First-principles data

- tetragonal KLaMn2O6 (P4/mmm), ferromagnetic configuration: PBEsol maximum site-projected spin moment 2.650 μ_B
- Co8SiGe3 (P-6m2): LAK density of states within about 0.4 eV of the Fermi energy 0.870 states/eV per atom